Simulation summary

With DFT (r2SCAN), we obtain for PtGeS in Pca21 a mean atomic volume of 17 Å^3/atom.

With DFT (PBEsol), we obtain for NbAuAl in I4mm a bare c-axis plasma frequency ω<sub>p</sub>,c of 2.996 eV, a direction-averaged ρλ of 12.60 10⁻¹⁶ Ω m², a resistivity–mean free path product in the basal plane of 10.36 10⁻¹⁶ Ω m², a c-axis resistivity–mean free path product of 22.23 10⁻¹⁶ Ω m², a total energy with respect to the P63/mmc structure of -3.36 meV per atom and a Poisson's ratio (Voigt–Reuss–Hill average) of 0.334.